DFT results

When a 2D form of Sn₃SSe₃Te₂ is calculated with r2SCAN (remark: doubtful), the ionization energy is 5.79 eV.